Simulation summary

RbAl<sub>2</sub>I<sub>7</sub> (Fdd2) | PBE | mean atomic volume 89.7 A^3/atom
Bi<sub>6</sub>O<sub>7</sub>Se<sub>2</sub> (C2) | r2SCAN+D4 | mean atomic volume 18.7 A^3/atom